{"compound": "the gas-phase ion-pair formation e⁻ + TaF → Ta⁺ + F⁻ + e⁻", "method": "ωB97M-V//ωB97X-D3(BJ)", "remark": "not checked against measurements; an atom's spin-orbit lowering may be too small", "thermochemical reaction threshold ΔE(0 K) [eV]": 10.29}
{"compound": "Cl substituting for Si at the tetragonal MoSi₂(110)/Ti-terminated TiN(111) coincidence interface", "system": "substituting on the most open Si site, one solute atom per 0.71 nm², matched at 4:9 surface cells, rotated by 0.1°, TiN strained by 0.9% and 0.6%", "method": "DFT (r2SCAN)", "remark": "not checked against measurements; an idealized interface, with no sites tried inside the TiN", "E_seg relative to a substitutional site in bulk MoSi₂ (negative if bound) [eV]": -1.25}
{"compound": "otherwise clean silicon(001)-2×1 with one phosphorus atom in the nearest like top site not bonded to the site", "system": "reaction Cl* + H* → HCl(g) (recombinative desorption) at the two atoms of one dimer (Si-Cl and Si-H), 2.36 nm² cell", "method": "HSE06-D3(BJ)//r2SCAN+rVV10", "remark": "r2SCAN+rVV10 missed its lab check on barriers; no saddle was found", "activation energy [eV]": 2.88}
{"compound": "clean Cu(111)", "system": "reaction [C4H9S]* + HfCp(NMe2)3 → NMe2* + [C4H9S]Hf(C5H5)(NMe2)2* (HfCp(NMe2)3 = (cyclopentadienyl)tris(dimethylamido)hafnium) at a full inhibitor layer of diethyl sulfide (bound by Et2S → C4H9S* + ½ H2; 2.7 per nm²), 1.48 nm² cell, gas at 10 Pa", "method": "transition-state theory on r2SCAN+rVV10", "remark": "not checked against measurements; an unconfirmed saddle; with estimated vibrations", "log₁₀ of the Arrhenius prefactor for the surface reaction starting from the adsorbed state, in s⁻¹, at 250 °C": 12.7, "log10 of the first-order rate constant for reaction of the adsorbed species, in s⁻¹, at 250 °C": -6.6}
{"compound": "bare Ru(0001)", "system": "reaction Ru(chd)(CO)3 → C9H7O3Ru* + H* (by C-H scission; Ru(chd)(CO)3 = tricarbonyl(1,3-cyclohexadiene)ruthenium) at a full inhibitor layer of ethanol (bound by EtOH → C2H5O* + ½ H2; 5.7 per nm²), 1.57 nm² cell, gas at 10 Pa", "method": "transition-state theory on optB88-vdW//r2SCAN+rVV10", "remark": "not checked against measurements; an unconfirmed saddle; the inhibitors move aside, over an unknown barrier; with estimated vibrations", "log10 of the first-order rate constant for reaction of the adsorbed species, in s⁻¹, at 250 °C": -5.9}
{"compound": "NiSi", "space_group": "Pnma", "system": "MnP-type structure, axes b < a < c, in shear on (100) along [010], other stresses relaxed", "method": "DFT (PBEsol)", "remark": "the same calculation in r2SCAN missed its lab check; not well converged with the k-mesh, so an early peak may not be real", "ideal shear strength (first maximum of the true stress) [GPa]": 13.2}
{"compound": "gas-phase reaction Ge(SH)4 → Ge(SH)3 + SH", "method": "a collision-limit estimate on PBE0-D3(BJ)", "remark": "not checked against measurements", "log₁₀ of the upper-bound high-pressure-limit rate coefficient in s⁻¹ at 200 °C": -14.4, "log₁₀ of the upper-bound high-pressure-limit rate coefficient in s⁻¹ at 300 °C": -8.8, "log₁₀ of the upper-bound high-pressure-limit rate coefficient in s⁻¹ at 400 °C": -4.8}
{"compound": "VSi₂", "space_group": "P6₂22", "system": "isolated [2-1-10] nanowire with a diameter of 0.79 nm, made, 18 atoms per repeat, as V6Si12, 300 K, current along the wire", "method": "RPBE on rescaled r2SCAN geometries", "remark": "not checked against measurements; partly reconstructed from the ideal cut; functionals differ widely on its moments; very sensitive to the Fermi level", "ballistic conductance G_b [G₀]": 2.90, "area-normalized ballistic conductance [×10¹⁵ S/m²]": 0.442, "ballistic conductance per unit area normalised by its bulk value": 1.06, "CRTA conductivity divided by the bulk value at identical τ": 1.48}
{"compound": "free-standing (001) slab of monoclinic (P21/c) Hf₀.₅Zr₀.₅O₂ with 6 cation layers", "system": "Hf and Zr in alternate planes, with 1 × (O added as a peroxide) on each face per 27 Å² cell", "method": "r2SCAN+rVV10", "remark": "not checked against measurements", "mean bond length of peroxide O bound to 2 cations (at the face with the higher vacuum level) [Å]": 2.20, "mean Bader charge of peroxide O bound to 2 cations (at the face with the higher vacuum level) [e]": -0.70}
{"compound": "Zr₅Al₄", "space_group": "P6₃/mcm", "method": "rev-vdW-DF2", "top of the phonon spectrum, neglecting LO/TO splitting [cm⁻¹]": 330, "E_ZPE [eV/atom]": 0.035, "molar vibrational entropy at 298 K (per mole of formula units) [J/(mol K)]": 278.0}
{"compound": "α-cristobalite SiO₂(101) with a single-silanol density of 4.9 nm⁻²", "system": "gain peak (mostly the C-H stretch of CH bonded to two C and Ru; the higher in wavenumber of 2 such) in the infrared difference spectrum (after less before, reacting groups only, field normal to the surface, 20 cm-1 line width) of the step O-H* + Ru(EtCp)(dmpd) → O-Ru(EtCp)* + Hdmpd (dmpd = 2,4-dimethylpentadienyl), 1.6 nm² cell", "method": "r2SCAN+rVV10", "remark": "such values missed their lab check in r2SCAN+rVV10; the product may have lower forms", "harmonic wavenumber [cm⁻¹]": 3211}
{"compound": "cyclo[CCCH2CHCHCCHCH] adsorbed on Rh(111)", "method": "rev-vdW-DF2", "remark": "this method missed its lab check", "formation energy w.r.t. CH₄(g) + H₂(g) [eV]": 7.77}
{"compound": "gas-phase dissociative electron attachment e⁻ + Si(allyl)F3 → Si(allyl)F2 + F⁻", "method": "CCSD(T)//ωB97X-D3(BJ)", "remark": "not checked against measurements", "thermochemical reaction threshold ΔE(0 K) [eV]": 3.54}
{"compound": "the aqueous conversion of [Sr(C2H4O7P2)(H2O)5]²⁻ (distorted square antiprismatic, singlet, ligand bound by 1 alcohol OH and 2 phosphoryl O, protonated at coordinated alcohol O) to [Sr(C2H4O7P2)(H2O)3]²⁻ (octahedral, singlet, ligand bound by 3 phosphoryl O, protonated at alcohol O)", "system": "balanced by liquid water; ligand, in any protonation state: 1-hydroxyethane-1,1-diphosphonate", "method": "r2SCAN-D4/SMD//B3LYP-D4 with no outer waters", "remark": "not checked against measurements", "standard Gibbs free energy change at 25 °C [kJ mol⁻¹]": 11.1}
{"compound": "alpha-Ge", "system": "substitutional C dopant complexed with a substitutional P dopant, at the measured lattice, charge -1, atom: Ge with 1 C at 1.94 Å and 3 Ge at 2.45 to 2.51 Å, 1.9 Å from the defect", "method": "r2SCAN ΔSCF", "remark": "such values missed their lab check; one k-point can split like atoms by about 0.3 eV", "ΔBE(Ge 2p) vs. defect-free bulk [eV]": -0.15, "initial-state Ge 2p binding-energy shift with respect to the pristine crystal [eV]": -0.23, "final-state relaxation contribution to the Ge 2p BE shift from the perfect-lattice value [eV]": 0.08}
{"compound": "reaction Si2Cl6* → 2 SiCl3* on Si-terminated hexagonal MoSi2(10-11)", "method": "harmonic transition-state theory on r2SCAN+rVV10//rev-vdW-DF2", "remark": "the same calculation in rev-vdW-DF2 missed its lab check on barriers; a lower path, on which other bonds change too, may exist; only an estimate, as no saddle converged", "log₁₀ of the forward rate constant k_f (s⁻¹) at 200 °C": -3.2, "log₁₀ of the forward rate constant k_f (s⁻¹) at 300 °C": -0.3, "log₁₀ of the forward rate constant k_f (s⁻¹) at 400 °C": 1.7, "300 °C reverse rate constant per site at unit coverages, log10(k/s⁻¹)": -7.2, "log10 of the fraction of gas-phase collisions with the surface that lead to reaction at 300 °C": -12.8}
{"compound": "4H-SiC", "system": "N in an interstitial position, 4H polytype, neutral, 1 unpaired electron, 1e20 defects/cm³, averaged over directions", "method": "r2SCAN + T-matrix and Boltzmann transport", "remark": "this method missed its lab check; leaves out scattering by the defect's spin or reorientation", "κ_L (300 K, massless defect, IFC perturbation only) [W/m·K]": 252}
{"compound": "isolated neutral S–Cl atom pair", "system": "lowest electronic state found, spin-unrestricted", "method": "scalar-relativistic r2SCAN", "⟨S²⟩ at 0.15 Å": 0.76, "⟨S²⟩ at 0.2 Å": 0.75, "⟨S²⟩ at 0.25 Å": 0.75, "⟨S²⟩ at 0.3 Å": 0.75, "⟨S²⟩ at 0.35 Å": 0.75, "⟨S²⟩ at 0.4 Å": 0.75}
{"compound": "a-Ta₂O₅ (4.7 OH/nm²) bearing O-MoF₅* from O-H* + MoF₆ → O-MoF₅* + HF", "system": "H2 adsorbed, 1.27 nm² cell", "method": "r2SCAN+rVV10", "remark": "not checked against measurements; one patch of a glass that a learned potential made; the precursor's own reaction is doubtful; the slab has a lower form", "molecular adsorption energy (negative if bound) [eV]": -0.08}
{"compound": "InGaZnO₄ in the amorphous phase", "system": "O atom (bonded to 3 In and 1 Ga; 3.29 Å from the defect) at an O vacancy (charge 0; the missing O was bonded to 1 In, 1 Ga and 2 Zn; nearest metals Ga at 1.7 Å, Zn at 1.8 Å, Zn at 2.3 Å, In at 2.4 Å and Zn at 3.2 Å)", "method": "DFT (r2SCAN)", "remark": "not checked against measurements; a learned potential made the glass; with the core hole its sign may differ", "O 1s BE shift (initial state only) vs. mean O BE of the defect-free film [eV]": 0.12, "initial-state O 1s core-level shift (CLS) from the same atom's binding energy in the pristine structure [eV]": 0.00}
{"compound": "a 5-atom Rh cluster on Mo(110)", "system": "lowest form found, unreacted with the surface", "method": "r2SCAN+rVV10", "remark": "this method missed its lab check", "energy gain per atom on clustering of isolated adatoms (positive if clustering is favorable) [eV]": 0.17, "adatom detachment energy (one atom, final state an isolated adatom) [eV]": 0.29, "energy per atom relative to the bulk metal [eV]": -0.38, "E_b/n relative to isolated gas-phase atoms (positive = bound) [eV]": 6.16, "E_frag (3 + 2 atoms, fragments adsorbed) [eV]": 0.51}
{"compound": "H abstraction from adsorbed cyclo[CH₂CH₂CH₂CH₂CH₂] giving adsorbed cyclo[CH₂CH₂CH₂CH₂CH] and adsorbed H on Al-terminated θ-CuAl₂(001)", "method": "optB88-vdW//rev-vdW-DF2", "remark": "not checked against measurements", "Δ_rE for separately adsorbed species [eV]": 0.20}
{"compound": "w-AlN", "system": "O in an interstitial position, charge -2, no free-carrier scattering, 1e20 defects/cm³", "method": "r2SCAN + T-matrix and Boltzmann transport", "remark": "this method missed its lab check on dopants that give free carriers; the defect's scattering is probably a little low", "κ_lat perpendicular to c at room temperature [W/m·K]": 119, "lattice contribution to the thermal conductivity in the c direction at room temperature [W/m·K]": 118}
{"compound": "an adatom of Br on free-standing monolayer h-BN", "method": "r2SCAN+rVV10 + spin-orbit coupling", "remark": "the conduction band edge is a weakly bound state; such values missed their lab check", "donor level (+1/0) below E_c [eV]": 6.14, "acceptor level (0/−1) below E_c [eV]": 3.14}